cubic Sc₄CoPd₃Sb₄ (space group P4̄3m)
functional: r2SCAN
density: 7.01 g/cm^3
E_hull (compound itself excluded from the hull): 20 meV/atom
cohesive energy E_c: 4.63 eV/atom
total DOS at the Fermi energy: 0.41 per eV per atom